Computed values

According to PET-OMAD-S (machine-learned potential), ZrTiGe2 (P-6m2) (started as P3m1) has a volume of 18.4 Å³/atom.
According to DFT (LDA), Fe3Co2Pd2 (No. 160) (-1.2% [0001] uniaxial strain) has a mean strain normal to the load axis of 0.401 %.
According to DFT-PBE, LaMnCo (No. 74) has a maximum first-shell La–neighbour separation r_max of 3.325 angstrom.
According to DFT-PBEsol, Ba4P2FCl (C2/m) (-0.5% biaxial strain in the (010) plane) has a volume of 31.4 Å³/atom.
According to HSE06@PBE, high quartz (SiO2) (+2% isotropic strain within the (0001) plane) has a calculated Eg of 7.38 eV. In experiments on unstrained SiO2 (amorphous, fused silica), the band gap is 9.0 eV (298 K).
At the DFT-PBEsol level, NaCl-type MgSe shows a GH of 44.66 GPa, an E_Hill of 109.2 GPa, a single-crystal elastic constant C11 of 128.4 GPa, a single-crystal elastic constant C12 of 33.96 GPa and a single-crystal elastic constant C44 of 43.04 GPa.
According to SevenNet-0 (machine-learned potential), RuMnPtNi (No. 47) has a formation enthalpy of -0.11 eV per atom.
At the DFT (LDA) level, Cd2ZnSeTe2 (No. 44) shows a softest optical mode frequency at q = 0 (negative if unstable) of 34.52 cm⁻¹.
At the DFT (r2SCAN) level, Ag2CoCrF7 (No. 74) shows a net magnetization of 0.55 μB per atom.
At the DFT (r2SCAN) level, BaPtP (No. 198) (+3% [111] uniaxial strain) shows a density of states N(E) averaged over approximately EF ± 0.4 eV of 0.392 states/eV per atom, an E_strain of 6.727 meV/atom and a stress along the uniaxial loading direction (positive for tension) of 3.106 GPa.
According to DFT (LDA), TiVO4 (No. 8) has a net magnetization of 0.17 μB per atom.
At the r2SCAN+D3(BJ) level, MoO3 (Ama2) (on the lattice of CrO3) (remark: doubtful) shows a ⟨dNN⟩ of 1.735 angstrom.